Calculated properties

A substitutional lithium impurity at the zinc site (Li_Zn) in MgZn₂S₃ (Imm2) (in the growth that favours it most) was studied in r2SCAN with HSE06 band edges, where its formation energy in the +1 charge state with the Fermi level at the valence band maximum equals 1.18 eV, its formation energy in the 0 charge state with the Fermi level at the valence band maximum equals 1.27 eV and its formation energy in the -1 charge state with the Fermi level at the valence band maximum equals 1.85 eV.